First-principles data

With r2SCAN meta-GGA, we obtain for Ni2Pd13 in P-1 a D_calc of 11.43 g/cm^3, an energy relative to competing phases of 12 meV atom⁻¹, a cohesive energy of 4.17 eV/atom and a DOS at the Fermi level of 1.05 per eV per atom.